Within r2SCAN+rVV10, Ni(100) + 12.5 S/nm² (adsorbed on the bare surface) (0.96 nm² cell) (remark: a rebuilt layer, which a real surface needn't reach; from a provisional projection; this coverage is unstable against its neighbours, or a lower structure was missed) is found to have a mean Ni–Ni back-bond ICOHP before modification (intact bonds, lifted surface Ni bonded to 4 added S) of -1.32 eV and a ⟨ICOHP⟩ of intact backbonds to Ni after modification (lifted surface Ni bound to 4 added S) of -0.41 eV.